formula & system & method & remark & result \\
\hline
clean Ta(110) surface & surface Ta atom (bonded to 10 Ta, and to Cl of the adsorbate; level with the adsorbate-free surface's top heavy atom; one of 5 alike) beside the adsorbed product of the step SiH2Cl* → SiH2* + Cl* (earlier: SiH2Cl2 dissociates at its bond to Cl), adsorbate coverage of 0.81 per nm² & RPBE ΔSCF on r2SCAN+rVV10 geometries & its lab check passed, but had no case like this; the product may have lower forms & Ta 4f7/2 BE (vs. EF, one-point calibration to experiment) 22.06 eV; tantalum 4f7/2 core-electron binding energy shift (ΔCEBE) from the same level in the substrate 0.49 eV \\
adsorbate-free cubic-phase TaN(100) with structural distortion & surface Ta atom (bonded to 5 N, and to O of the adsorbate; 0.5 Å below the adsorbate-free surface's top heavy atom; one of 4 alike) beside intact adsorbed Ti(OiPr)4, adsorbate coverage of 0.65 per nm² & PBEsol ΔSCF on r2SCAN+rVV10 geometries & its lab check passed, but had no case like this; the thin slab distorts; the surface is metastable, as it has a lower form; the slab is probably too thin, so it may be 0.4 eV off; its calibration, in a metal, may not carry over & Ta 4f7/2 BE (vs. EF, one-point calibration to experiment) 23.79 eV \\